Calculated properties

Formula & Space group & Case & Method & Remark & Isotropic component of the ⁹¹Zr hyperfine tensor [MHz] \\
\hline
HfZrO₄ & Pc, no. 7 & vacancy-gallium pair (Va_O–Ga_Hf), polar orthorhombic phase, Hf and Zr in alternate (001) planes, charge +2, spin 1/2, on the O site with 2 Hf and 1 Zr at a mean 2.11 Å, about C1 symmetry, nucleus: Zr with 7 O at 2.02 to 2.32 Å, 2.32 Å from the atom with the most spin & DFT-HSE06 & the isotropic part is numerically unsure by about 3 MHz; the isotropic part lacks core polarization & 9.44 \\
monoclinic ZrO₂ & P2₁/c, no. 14 & tungsten on the zirconium site (W_Zr), charge +1, spin 1/2, about C1 symmetry, nucleus: Zr with 7 O at 2.04 to 2.27 Å, 3.33 Å from the atom with the most spin & DD-PBE0 on HSE06 geometries & hardly checked against measurements for such a metal; the isotropic part is numerically unsure by about 3 MHz; the isotropic part lacks core polarization & -5.48 \\